Computed values

Q: What does r2SCAN+rVV10//rev-vdW-DF2 give for the Langmuir–Hinshelwood step cyclo[C(O)CH2CHCHCHCHCHCH](a) + O(a) → cyclo[C(O)CHCHCHCHCHCHCH](a) + OH(a) over Cu(111) (remark: the same calculation in rev-vdW-DF2 missed its lab check)?
A: The ETS − EIS, with the reactants adsorbed separately as the initial state is 0.83 eV.

Task: estimate the PBEsol ΔSCF on r2SCAN+rVV10 geometries result for a surface O atom (bonded to Ga and In, and to Zn of the adsorbate; 0.3 Å below the adsorbate-free surface's top heavy atom) beside the adsorbed product of the step O-H* + O-ZnEt* → (O)2Zn* + C2H6 (earlier: ZnEt2 binds at O-H and loses Et as C2H6) on amorphous InGaZnO4 with 6.9 OH per nm² (coverage 0.86 per nm²) (remark: its lab check passed, but had no case like this; one small patch, and a learned potential made the glass; the surface is metastable, as it has a lower form; the product may have lower forms).
Answer: O 1s XPS binding energy referred to the vacuum level of the surface before adsorption and calibrated to a single measured peak 535.51 eV and O 1s binding energy shift relative to the substrate peak 0.86 eV